Calculated properties

Calculations on a Ga atom (bonded to 4 O at 1.81 to 1.88 Å) in amorphous InGaZnO4 (cooled at 3 K/ps) (defect-free, quenched sample 2) with r2SCAN (remark: such values missed their lab check; a learned potential made the glass) yield a gallium-71 quadrupolar coupling C_Q of 18.4 MHz and an EFG asymmetry parameter η of 0.62.